Simulation summary

Within r2SCAN, half-Heusler HfRhAs (remark: doubtful) is found to have a static dielectric constant of 21.0.
SiS2 [P3_221] was studied in r2SCAN+D3(BJ)-ATM, where its static dielectric constant equals 8.3.
Within PBEsol, ordered In0.5Al0.5P [R3m] (+1% biaxial strain in the (11-20) plane) (remark: doubtful) is found to have a static dielectric constant of 12.2.
Be2CdZnTe4 [I-4] was studied in PBEsol, where its static dielectric constant equals 10.5.